Computed values

PBEsol+SOC predicts that HfFeIrAl in F4̄3m (on the lattice of HfFeIrIn) has a calculated bandgap energy of 0.00 eV.